DFT results

Formula & Space group & Method & DOS within ~0.2 eV of E$_F$ [states/eV per atom] \\
\hline
SrRu$_2$S$_4$O$_2$ & C2, #5 & r2SCAN+SOC & 0.482 \\